Task: estimate the HSE06 result for GaIr3 (space group P4/mmm, tetragonal) (remark: doubtful: it includes the strain energy of another functional's geometry).
Answer: E_form -0.17 eV atom⁻¹

Task: estimate the r2SCAN result for C5Ti4 (space group I4/m, tetragonal).
Answer: E_form -0.17 eV atom⁻¹